First-principles data

EAM (force field) gives ZrAu2Al in P6_3/mmc a bulk modulus B_0 of 96 GPa.
PET-OMat-S (machine-learned potential) gives FePtCo2Mn8 in Pm a bulk modulus B_0 of 32 GPa.
PET-OMat-S (machine-learned potential) predicts that TiAlNb2C4 in C2/m has a bulk modulus B_0 of 244 GPa.
PET-OMat-S (machine-learned potential) predicts that NiZnGeO4 in Cmcm (remark: not the ground state) has a bulk modulus B_0 of 136 GPa.